Simulation summary

B3LYP-D4/C-PCM run on first transition state in the aqueous cleavage of the Si-Si bond of SiH(OH)-Si on an edge of a ten-atom cage cut from silicon and capped with H, as on a (100) face (a cluster model of silicon) by HF with H3O⁺, 3 further explicit waters, etchant at 1 mol/L, its parts already together, associative path; at this point: Si-F forms and H transfer finished: internuclear distance of the scissile Si–Si bond to the leaving group = 2.420 Å, imaginary frequency (absolute value) = 180 1/cm, length of the partially formed Si-F bond = 2.092 Å, angle between the incoming and leaving groups at the reaction center = 173 °
B3LYP-D4/C-PCM run on the second transition state in the aqueous cleavage of the Si-Si bond of Si(SiH3)(OH)2-SiH3 (a cluster model of silicon) by OH⁻, 6 further explicit waters, etchant at 1 mol/L, associative path; at this point: Si-Si breaks finished: internuclear distance of the scissile Si–Si bond to the leaving group = 2.986 Å, imaginary frequency (absolute value) = 109 1/cm
B3LYP-D4/C-PCM run on the first intermediate in the aqueous cleavage of the Si-Si bond of Si(SiH3)2F-SiH3 (a cluster model of silicon) by water (helped by NH3), 3 further explicit waters, etchant at 1 mol/L, associative path; at this point: adduct finished: internuclear distance of the scissile Si–Si bond to the leaving group = 2.337 Å, Si–O distance to the incoming group = 1.745 Å, angle between the newly formed bond and the leaving-group bond = 99 °
B3LYP-D4/C-PCM run on transition state 2 for oxidative attack of aqueous HO2⁻ on the Si-Si bond of the Si model cluster SiF3-SiH3, 3 further explicit waters, etchant at 1 mol/L, multistep oxidation; at this point: Si-O forms and 3 H transfers finished: internuclear distance of the scissile Si–Si bond to the leaving group = 2.402 Å, imaginary frequency (absolute value) = 630 1/cm, length of the partially formed Si-O bond = 1.884 Å, angle between the incoming and leaving groups at the reaction center = 86 °
B3LYP-D4/C-PCM run on transition state 2 in the cleavage of the Si-Si bond of SiF3-SiH2F, a cluster model of Si, by H2O in aqueous solution, 3 further explicit waters, in pure water, associative path; at this point: Si-Si breaks and 3 H transfers finished: internuclear distance of the scissile Si–Si bond to the leaving group = 3.269 Å, imaginary frequency (absolute value) = 181 1/cm
B3LYP-D4/C-PCM run on second intermediate in the aqueous cleavage of the Si-Si bond of Si(OH)3-Si(OH)3 (a cluster model of silicon) by F⁻, 3 further explicit waters, etchant at 1 mol/L, associative path; at this point: with the bond broken and a new group on the center finished: internuclear distance of the scissile Si–Si bond to the leaving group = 4.724 Å, Si–F distance to the incoming group = 1.615 Å, angle between the newly formed bond and the leaving-group bond = 154 °
B3LYP-D4/C-PCM run on transition state 2 for oxidative attack of aqueous HO2⁻ on the Si-Si bond of the Si model cluster Si(SiH3)F2-SiH3, 4 further explicit waters, etchant at 1 mol/L, multistep oxidation; at this point: Si-O forms, Si-Si breaks, O-O breaks and H transfer finished: internuclear distance of the scissile Si–Si bond to the leaving group = 2.483 Å, imaginary frequency (absolute value) = 414 1/cm
B3LYP-D4/C-PCM run on the first transition state in the aqueous cleavage of the Si-Si bond of SiH(OH)-SiH2 in the ring SiH(OH)(SiH2)5 (a cluster model of amorphous silicon) by HF, 3 further explicit waters, etchant at 1 mol/L, associative path; at this point: Si-F forms and 2 H transfers finished: internuclear distance of the scissile Si–Si bond to the leaving group = 2.359 Å, imaginary frequency (absolute value) = 538 1/cm, length of the partially formed Si-F bond = 2.015 Å, angle between the incoming and leaving groups at the reaction center = 84 °
B3LYP-D4/C-PCM run on first intermediate in the aqueous cleavage of the Si-Si bond of SiH(NH2)2-SiH3 (a cluster model of silicon-rich nitride) by HF, 3 further explicit waters, etchant at 1 mol/L, associative path; at this point: adduct finished: internuclear distance of the scissile Si–Si bond to the leaving group = 2.357 Å, Si–F distance to the incoming group = 1.752 Å, angle between the newly formed bond and the leaving-group bond = 90 °
B3LYP-D4/C-PCM run on second transition state in the aqueous oxidation of the Si-Si bond of SiH3-SiH3 (a cluster model of silicon) by H2O2, 4 further explicit waters, etchant at 1 mol/L, multistep oxidation; at this point: Si-O forms, Si-Si breaks, O-O breaks and H transfer finished: internuclear distance of the scissile Si–Si bond to the leaving group = 2.442 Å, imaginary frequency (absolute value) = 533 1/cm, length of the partially formed Si-O bond = 2.569 Å, angle between the incoming and leaving groups at the reaction center = 42 °
B3LYP-D4/C-PCM run on second transition state in the aqueous oxidation of the Si-Si bond of Si(OH)3-Si(SiH3)2GeH3 (a cluster model of SiGe) by H2O2, 3 further explicit waters, etchant at 1 mol/L, multistep oxidation; at this point: Si-O forms, Si-Si breaks, O-O breaks and H transfer finished: internuclear distance of the scissile Si–Si bond to the leaving group = 2.479 Å, imaginary frequency (absolute value) = 467 1/cm
B3LYP-D4/C-PCM run on INT1 on the aqueous pathway for HF2⁻ scission of the Si–Si bond of the silicon model cluster SiH2(SiH3)–SiH3, 2 further explicit waters, etchant at 1 mol/L, associative path; at this point: adduct finished: internuclear distance of the scissile Si–Si bond to the leaving group = 2.344 Å, Si–F distance to the incoming group = 1.949 Å, angle between the newly formed bond and the leaving-group bond = 91 °